Simulation summary

[rev-vdW-DF2] W(CH3C(CH2)(CH3)N)((CH3)3CN)(N(CH3)2)2 adsorbed on W(110): minimum W-W bond length between adsorbate and surface = 2.68 Å, shortest C–W bond length between adsorbate and surface = 2.29 Å, shortest H–W bond length between adsorbate and surface = 2.10 Å, shortest N–W bond length between adsorbate and surface = 1.98 Å, adsorbate C–H bond length = 1.15 Å, r_max(C–C), adsorbate-internal bonds = 1.55 Å